DFT results

optB88-vdW//rev-vdW-DF2 run on elementary step CNH2* + * → NH2* + C* on Mo(111) (remark: the same calculation in rev-vdW-DF2 missed its lab check) finished: ETS − EIS, with the adsorbed reactant as initial state = 0.86 eV
rev-vdW-DF2 run on reaction MeCpH* → (MeCp)* + H* on Ir(111), MeCpH: 1-methylcyclopentadiene (remark: this method missed its lab check) finished: ETS − EIS, with the adsorbed reactant as initial state = 0.58 eV, transition-state energy relative to the gas-phase reactant = -1.93 eV